Computed values

[BLYP] tetragonal Au4TaMg3 (#123): volume = 18.5 Å³ per atom
[r2SCAN+SOC] SrMgHg2In2 (P-3m1): volume = 25.9 Å³ per atom
[rVV10] triclinic C16H10ZnN4O2 (#2): volume = 9.9 Å³ per atom
[rVV10] NbVS2Se2 (P-3m1), spins ferromagnetic: volume = 20.3 Å³ per atom
[PET-MAD-S 1.6 (machine-learned potential)] monoclinic MoBa3Se6 (#12) (remark: doubtful: it relaxed to a cell whose proportions differ from the given one's by over 8%): volume = 31.7 Å³ per atom
[r²SCAN] tetragonal Pd9Fe2Mg (#139): volume = 14.6 Å³ per atom
[SevenNet-0 (machine-learned potential)] La2YAlO6 (R-3): volume = 13.4 Å³ per atom
[HSE06] cubic Fr2TeCl6 (#225), +2.4% isotropic strain within the (110) plane: volume = 36.9 Å³ per atom
[SevenNet-l3i5 (machine-learned potential)] Cu2ZnGa2S5 (Cm): volume = 19.3 Å³ per atom
[SevenNet-0 (machine-learned potential)] rhombohedral In2AgAu2Pt (#160), under 4.5 GPa pressure: volume = 21.0 Å³ per atom
[HSE06] tetragonal SnTiBa2O6 (#123), P4/mmm ordering, 33% unlike pairs: volume = 13.3 Å³ per atom
[r2SCAN+D3(BJ)] tetragonal NaHSe (#99): volume = 24.4 Å³ per atom